Computed values

Crystal, Symmetry, System, Functional, Remark, Result
Ce6PuO12, R-3, -, r2SCAN, -, average volume per atom 15.5 Å^3/atom
Fe3PdN, Pm-3m, (211) surface, r2SCAN, -, surface energy σ 1.99 J/m2
Mo2GaC MAX phase, P63/mmc, (10-12) surface, r2SCAN, -, electron work function 3.93 eV
copper manganite, Imma, -, r2SCAN, -, E_form -1.72 eV atom⁻¹
MnCo5Al2(112) surface, P4/mmm, -, r2SCAN, -, electron work function 4.73 eV
TaNbO5(100) surface, Pnma, -, r2SCAN, -, surface energy σ 0.67 J/m2
Zr5AuSb3, P6_3/mcm, -, r2SCAN, -, incompressibility 124 GPa
Ti2V4O9, P-3c1, -, r2SCAN+U, -, surface V_O formation energy 5.80 eV
Pr3InC, Pm-3m, -, r2SCAN, 4f moments left out, magnetic moment 0.00 μ_B/atom
Ir2MnGa, Fm-3m, (331) surface, r2SCAN, -, electron work function 4.90 eV
Cd4TeSe3, I-42m, -, DD-RSH-CAM with spin-orbit coupling, -, computed energy band gap 1.72 eV
BiHg4S2Cl5, P21, -, r2SCAN+rVV10, -, average volume per atom 28.1 Å^3/atom